At the PET-OMat-S (machine-learned potential) level, CoNiAgAl3 [I4/mmm, No. 139] (I4/mmm order with 100% unlike pairs) shows a volume of 13.4 Å³/atom.
At the r2SCAN meta-GGA level, B11 TiAg [P4/nmm, No. 129] (-1.6% uniaxial strain along [110]) shows a mean transverse strain of 0.646 %.